Calculated properties

When the (0001) surface of D019 Ir₃W in P6₃/mmc, hexagonal (11.0 Å thick layer) is calculated with DFT (PBEsol), the work function is 5.50 eV.